Simulation summary

r²SCAN gives the (10-10) facet of zirconium titanium nitride ZrTi2N3 (space group P-3m1) (10.6 Å thin film) a work function φ of 4.02 eV. PBEsol predicts that the (001) surface of Ta2NbSi6 (space group C222) (13.2 Å film) has a work function φ of 4.29 eV. r2SCAN+rVV10 predicts that the ordered Sn0.5Ge0.5(100) surface (space group C2/m) (16.1 Å thin film) has a work function φ of 4.47 eV. r²SCAN gives a (110)-oriented film of intermetallic RuTi (≈9 Å thick, Ti → Al substitution at the outermost Ti sites) a work function φ of 4.63 eV. LDA gives the cubic ZrN(001) surface (6.8 Å thin film) a work function φ of 2.58 eV. Experiment gives ZrN (Fm-3m) a work function of 3.9 eV. PBE+D3(BJ) predicts that a two-dimensional crystal of TaAsCl (space group R3m) (3-layer stack) (remark: doubtful) has a work function φ of 4.95 eV. PBEsol gives the 3C-Ag(110) surface (8.8 Å thin film) a work function φ of 4.28 eV. As measured, the (110) surface of Ag (Fm-3m) has a work function of 4.52 eV (single crystal, (110) face, photoelectric). r²SCAN gives the (111) surface of Pt3Hg (space group Pm-3m) (4.6 Å film) a work function φ of 5.16 eV. PBE gives the GePb2(100) surface (space group I-4m2) (4.7 Å thin film) a work function φ of 3.85 eV. PBE predicts that the Nb(001) surface (space group Im-3m) (6.6 Å thin film) has a work function φ of 3.61 eV. Measurements on it find a work function of 4.02 eV (bcc, single crystal, (001) face). PBE predicts that the Heusler LiAg2Sn(110) surface (4.6 Å thin film) has a work function φ of 3.90 eV. PBEsol predicts that the (100) surface of RbMnSb (space group P4/nmm) (4.6 Å film) (remark: not the ground state) has a work function φ of 2.07 eV.